Benchmark for PrAuSn (P63/mmc)

### Lattice constant c
| source | value | notes |
|---|---|---|
| DFT (PBE) | 7.984 Å | calculated |
| measured | 7.64 Å | CaIn2 type, X-ray powder diffraction |

### Lattice constant a
| source | value | notes |
|---|---|---|
| DFT (PBE) | 4.755 Å | calculated |
| measured | 4.71 Å | CaIn2 type, X-ray powder diffraction |